1. clean (0001) facet of Ru, inhibitor layer of butylsilane (bound by SiH3(nBu) → SiC4H10* + H2), cell footprint 1.57 nm²: rev-vdW-DF2//r2SCAN+rVV10 (remark: r2SCAN+rVV10 missed its lab check on layers' densities and losses; some protons have moved) differential adsorption reaction energy per molecule, 5.1 → 5.7 molecules/nm² (negative = exothermic) -1.16 eV, differential adsorption reaction energy per molecule, 5.7 → 6.3 molecules/nm² (negative = exothermic) -1.51 eV
2. a-WO₃ with 4.1 OH/nm² (W native oxide model), inhibitor layer of ethanol (bound by EtOH + OH* → C2H5O* + H2O), cell footprint 1.46 nm²: rev-vdW-DF2//r2SCAN+rVV10 (remark: r2SCAN+rVV10 missed its lab check on layers' densities and losses; another form might fill its gaps; one patch of a glass that a learned potential made; this layer may not form) differential adsorption reaction energy per molecule, 2.7 → 3.4 molecules/nm² (negative = exothermic) 0.06 eV, differential adsorption reaction energy per molecule, 3.4 → 4.1 molecules/nm² (negative = exothermic) 0.23 eV
3. a-SiO₂ (4.1 OH/nm²), inhibitor layer of ethanol (bound by EtOH + OH* → C2H5O* + H2O), cell footprint 1.45 nm²: rev-vdW-DF2//r2SCAN+rVV10 (remark: r2SCAN+rVV10 missed its lab check on layers' densities and losses; one patch of a glass that a learned potential made; the slab has a lower form; this layer may not form) differential adsorption reaction energy per molecule, 0 → 0.7 molecules/nm² (negative = exothermic) -0.21 eV, differential adsorption reaction energy per molecule, 0.7 → 1.4 molecules/nm² (negative = exothermic) -0.18 eV, differential adsorption reaction energy per molecule, 1.4 → 2.1 molecules/nm² (negative = exothermic) -0.11 eV, differential adsorption reaction energy per molecule, 2.1 → 2.8 molecules/nm² (negative = exothermic) -0.03 eV, differential adsorption reaction energy per molecule, 2.8 → 3.4 molecules/nm² (negative = exothermic) 0.00 eV, differential adsorption reaction energy per molecule, 3.4 → 4.1 molecules/nm² (negative = exothermic) 0.36 eV
4. hydroxylated α-Al₂O₃(0001) surface with 15.3 bridging OH groups per nm², ordered monolayer of the aminosilane C10H17NSi (O-H* + R-SiMe2(NMe2) → O-SiMe2R* + HNMe2, R = phenyl): r2SCAN+rVV10 on rev-vdW-DF2 geometries (remark: not checked against measurements; a small difference, which magnifies errors) reaction energy per additional molecule as coverage goes from 2.04 to 2.56 nm⁻² (negative if favourable) 0.9 eV